DFT results

RPBE//r²SCAN+rVV10 predicts that the reaction O-H* + SiH2I2 → O-SiH2I* + HI (first ligand exchange) on α-cristobalite SiO₂(101) surface with a single-silanol density of 4.9 nm⁻² (1.63 nm² cell) (remark: not checked against measurements) has an adsorption energy before reaction, E(adsorbed) − E(separated) of 0.21 eV, a reaction energy after desorption of the gaseous product, relative to the separated reactants of 0.01 eV, a reaction energy at the most stable site found, from separated reactants to separated products of -0.03 eV, a ΔE_rxn from the separated reactants to the adsorbed products, prior to desorption of 0.09 eV and an energy cost of desorbing the gaseous product from the surface of -0.09 eV.
r²SCAN+rVV10 predicts that the reaction OH* + MeSO3H → O3SMe* + H2O (surface group's replacement) on hydroxylated beta-Ga₂O₃ (010) surface with 5.8 terminal and 5.8 bridging OH groups per square nanometre (1.37 nm² cell) (remark: not checked against measurements) has an adsorption energy before reaction, E(adsorbed) − E(separated) of -1.15 eV, a reaction energy after desorption of the gaseous product, relative to the separated reactants of -0.90 eV, a ΔE_rxn from the separated reactants to the adsorbed products, prior to desorption of -1.74 eV and an energy cost of desorbing the gaseous product from the surface of 0.84 eV.
ωB97M-V//r²SCAN+rVV10 predicts that the reaction Si-H* + SiH(NMe2)3 → Si-SiH(NMe2)2* + HNMe2 (ligand exchange on a hydrogen-ended surface) on hydrogen-terminated (100) surface of Si₀.₅Ge₀.₅ (2×1 reconstruction, one H per dimer atom) (1.22 nm² cell) (remark: not checked against measurements; one random arrangement of the alloy) has an adsorption energy before reaction, E(adsorbed) − E(separated) of -0.71 eV, a reaction energy after desorption of the gaseous product, relative to the separated reactants of 0.07 eV and a ΔE_rxn from the separated reactants to the adsorbed products, prior to desorption of 0.21 eV.
RPBE//r²SCAN+rVV10 gives the etch step CHF3(g) → CHF2 (on 1 O and 1 Ti) + F (on 1 Ti) (CHF3 breaking its C-F bond) on bare anatase TiO₂(101) (1.16 nm² cell) (remark: not checked against measurements) an E_ads of the reactant prior to reaction (more negative = stronger binding) of 0.13 eV and an energy of reaction, separated reactants to product of -0.45 eV.
HSE06-D3(BJ)//r²SCAN+rVV10 predicts that the etch step HF(g) → F (on 1 In and 1 Zn) + H (on 1 O) (HF splitting its H-F bond, starting over In and O) on pristine amorphous InGaZnO₄ surface (1.16 nm² cell) (remark: not checked against measurements; one patch of a glass that a learned potential made) has an E_ads of the reactant prior to reaction (more negative = stronger binding) of -0.75 eV and an energy of reaction, separated reactants to product of -1.53 eV.
RPBE//r²SCAN+rVV10 gives the etch step F2(g) → F (on a further Si) + F (on its neighbour Si and the site's own Si), with the surface's Si-Si (the named bond) parted (the first reaction of F2 near the Si-Si back bond of (*Si)2(*SiF)SiF) on dimer-reconstructed Si(100)-(2×1) surface with each dimer atom capped by one F (1.18 nm² cell) (remark: not checked against measurements) an E_ads of the reactant prior to reaction (more negative = stronger binding) of 0.18 eV and an energy of reaction, separated reactants to product of -4.87 eV.
HSE06-D3(BJ)//r²SCAN+rVV10 predicts that the etch step *NH + HF(g) → F (on 1 Al) + *NH-H (HF splitting its H-F bond; once the site has reacted with 1 HF) on clean AlN(10-10) surface (0.93 nm² cell) (remark: not checked against measurements) has an E_ads of the reactant prior to reaction (more negative = stronger binding) of -1.38 eV and an energy of reaction, separated reactants to product of -2.57 eV.
HSE06-D3(BJ)//r²SCAN+rVV10 with a ωB97M-V cluster correction gives the etch step (*N)3Si(NH2) + HF(g) → (*N)2SiF(NH2) + *NH (HF breaking the Si-N back bond) on amorphous Si₃N₄ functionalized with NH₂ (4.3/nm²) and NH (4.3/nm²) (at the Si that starts bonded to N at 1.72, N at 1.75, N at 1.77 and N at 1.77 Å, whose 1.77 Å bond breaks, 1.16 nm² cell) (remark: not checked against measurements; one patch of a glass that a learned potential made; one site of one small amorphous model; the surface is metastable, as it has a lower form) an E_ads = E(surface + reactant) − E(surface) − E(reactant) of -0.87 eV.
rev-vdW-DF2//r²SCAN+rVV10 predicts that the reaction SiH3CH3(g) → SiH3* + CH3* (dissociative adsorption) at two bonded surface atoms (bare Ge and bare Ge) on otherwise H-terminated Ge(110) (1.36 nm² cell) (remark: not checked against measurements) has an adsorption energy before reaction, E(adsorbed) − E(separated) of -0.36 eV and a product energy referenced to the separated reactants of -1.11 eV.
HSE06-D3(BJ)//r²SCAN+rVV10 gives the reaction Si2H6(g) → SiH3* + SiH3* (dissociative adsorption) at the two atoms of one dimer (bare Si and bare Si) on H-passivated Si₀.₂₅Ge₀.₇₅(001)-2×1, except at the reaction site (2.51 nm² cell) (remark: not checked against measurements; one random arrangement of the alloy) an adsorption energy before reaction, E(adsorbed) − E(separated) of -0.63 eV and a product energy referenced to the separated reactants of -2.82 eV.
RPBE//r²SCAN+rVV10 predicts that the ligand transfer F* + Si(CH3)3(NMe2) → NMe2* + SiF(CH3)3, which hands NMe2 to a top Zr atom (originally bonded to 6 F) on β-ZrF4(100) (1.54 nm² cell) (remark: not checked against measurements) has an E_ads of the reactant prior to reaction (more negative = stronger binding) of 0.31 eV, a ΔE_r from isolated reactants to desorbed products of -0.03 eV, a ΔE_rxn (separated reactants → adsorbed products, before desorption) of 0.61 eV and a desorption energy of the gaseous reaction product of -0.64 eV.
rev-vdW-DF2//r²SCAN+rVV10 predicts that the ligand transfer F* + AlCl3 → Cl* + AlFCl2, which hands Cl to a top Hf atom (originally bonded to 5 F and 3 O) on fluorinated (-111) surface of monoclinic HfO₂ with 18.3 F atoms per nm² (1.31 nm² cell) (remark: not checked against measurements; the starting site has a lower form; the surface is metastable, as it has a lower form) has an E_ads of the reactant prior to reaction (more negative = stronger binding) of -1.09 eV.
r²SCAN+rVV10 gives the reaction Si2H6(g) → Si2H5* + H* (dissociative adsorption) at the two atoms of one dimer (bare Si and bare Si) on clean Si0.75Ge0.25(001)-2×1, strained to the lattice of Si (−1.0%) (2.36 nm² cell) (remark: not checked against measurements; one random arrangement of the alloy) an adsorption energy before reaction, E(adsorbed) − E(separated) of -0.60 eV and a product energy referenced to the separated reactants of -2.47 eV.
r²SCAN+rVV10 gives the reaction AsH3(g) → AsH2* + H* (dissociative adsorption; AsH2 goes to the Si atom and H to the P atom) at the two atoms of one dimer (bare Si and bare P) on clean Si(001)-(2×1) surface (2.36 nm² cell) (remark: not checked against measurements; the adsorbed state is at another site) an adsorption energy before reaction, E(adsorbed) − E(separated) of -0.92 eV.
HSE06-D3(BJ)//r²SCAN+rVV10 gives the reaction SiH2Cl2(g) + H* → SiH2Cl* + HCl(g) (exchange with a surface group; the two bonds swap partners) at a surface Si atom on H-covered 4H-SiC(0001) (0.98 nm² cell) (remark: not checked against measurements) an adsorption energy before reaction, E(adsorbed) − E(separated) of -0.32 eV, a reaction energy after desorption of the gaseous product, relative to the separated reactants of 0.84 eV, a ΔE_rxn from the separated reactants to the adsorbed products, prior to desorption of 0.60 eV and an energy cost of desorbing the gaseous product from the surface of 0.25 eV.
rev-vdW-DF2//r²SCAN+rVV10 gives the reaction EtSH → SEt* + H* (dissociative adsorption) on Mo(110) surface, no adsorbates or surface termination groups (1.12 nm² cell) (remark: not checked against measurements) an adsorption energy before reaction, E(adsorbed) − E(separated) of -1.73 eV and a product energy referenced to the separated reactants of -3.34 eV.